Simulation summary

We ran LAK on rhodium aluminide (RhAl) (R-3m, no. 166) and found that its electronic density of states near the Fermi level (within about 0.4 eV) is 0.304 states/eV per atom. We ran OFR2 on La4Ru4Si3Ge (I4mm, no. 107) and found that its electronic density of states near the Fermi level (within about 0.4 eV) is 0.687 states/eV per atom.